DFT results

Calculations on Ti2Rh6B [Fm-3m] (r2SCAN structure) with DFT (PBEsol) yield a ρ₀λ product (constant mean free path approximation) of 10.9 ×10⁻¹⁶ Ω m².
Calculations on the CF$_{3}$/W(110) adsorption system with RPBE//rev-vdW-DF2 (remark: the same calculation in rev-vdW-DF2 missed its lab check; some starts fell apart, so it may be short-lived) yield a formation energy (gas-phase references: HF, CH$_{4}$, H$_{2}$) of 2.89 eV.
Calculations on an O atom (bonded to 1 In, 1 Ga and 2 Zn; 3.54 Å from the defect) at interstitial H (charge -1; as a hydroxyl; nearest metals Ga at 2.5 Å, In at 2.7 Å, In at 3.0 Å, In at 3.0 Å and In at 3.3 Å) in amorphous In-Ga-Zn oxide (In:Ga:Zn = 3:1:1) with HSE06 on r²SCAN geometries (remark: such values missed their lab check; a learned potential made the glass; it may ionize in a larger cell; metals trap two of the electrons, and in HSE06 such forms are almost never as stable as charge +1; includes a lasting rearrangement of the glass) yield an oxygen-17 quadrupolar coupling C_Q of -1.68 MHz.
Calculations on oxygen vacancy in amorphous Ga–Zn–O (Ga:Zn = 2:1) (realization no. 4 of the 168-atom cell) with HSE06 hybrid DFT (remark: a learned potential made the glass; not checked against measurements; the RPA puts such levels lower in energy) yield a CTL (+2/0) depth from the CBM, most stable site at each charge of 0.36 eV.